We ran HSE06 hybrid DFT on Ta-site W (WTa) in TaNbMo₂C₂ (P3m1, No. 156) (1 in 4) and found that its mean density of states in a window of roughly ±0.4 eV centred on EF is 0.309 states/eV per atom.

We ran HISS+SOC on the La₂OSe₂(100) surface (Cmc2₁, No. 36) (6.2 Å film) and found that its valence band maximum below the vacuum level is 4.98 eV.

We ran r2SCAN meta-GGA on Cd-site Ga (GaCd) (site 2 of 2) in ordered Cd₀.₅Zn₀.₅O (P2, No. 3) (1 in 6) and found that its substitutional energy is -1.34 eV.

When a (110) surface slab of GaN (about 8 Å thick, with In for the outermost Ga) is calculated with HSEsol (remark: doubtful: this k-mesh is coarse for a metal), the E_vac − EF is 4.12 eV.

When PdAgZn2 (P4/mmm) is calculated with DFT (PBEsol), the volume per atom is 14.5 Å3/atom.

We ran r2SCAN+rVV10 on CrSb3Se8 (R-3m) and found that its formation energy from the elements is -0.34 eV per atom.

When ordered GeS₀.₅Te₀.₅ (P2₁/m, No. 11) is calculated with HSE06 hybrid DFT, the a-axis length is 5.980 Å, the lattice parameter b is 4.018 Å, the cell parameter along the c axis is 8.352 Å, the density is 5.102 g cm⁻³, the average nearest-neighbor distance ⟨dNN⟩ is 2.579 Å and the lattice angle β of the conventional cell is 98.47 degrees.

We ran HSE06 hybrid DFT on O-site N (NO) in Ni₂SiO₄ spinel (1 in 16) and found that its theoretical width of the largest electronic gap close to EF is 1.872 eV, its theoretical energy gap between occupied and unoccupied states is 1.149 eV, its net spin magnetization integrated over the cell is 15 μ_B and its maximum local spin moment is 1.712 μ_B.

We ran r2SCAN-L on SrCu₂Sn (R3̄m, No. 166) and found that its mean density of states in a window of roughly ±0.2 eV centred on EF is 0.293 states/eV per atom and its ⟨vF⟩ is 7.244 10⁵ m/s.

When the YScCu₂Ga₂(112̄0) surface (P3̄m1, No. 164) (8.5 Å film) is calculated with DFT (PBEsol), the mean density of states in a window of roughly ±0.2 eV centred on EF is 0.772 states/eV per atom.

When the Ru₂Co₃(001) surface (Immm, No. 71) (12.6 Å film) is calculated with PBEsol+SOC, the mean density of states in a window of roughly ±0.2 eV centred on EF is 1.612 states/eV per atom, the maximum local spin moment is 1.596 μ_B and the max. abs. orbital moment on a single atom is 0.091 μ_B.

When the ordered In₀.₆Ga₀.₄Te(100) surface (C2/m, No. 12) (10.9 Å film) is calculated with r2SCAN meta-GGA (remark: doubtful), the mean density of states in a window of roughly ±0.2 eV centred on EF is 0.212 states/eV per atom.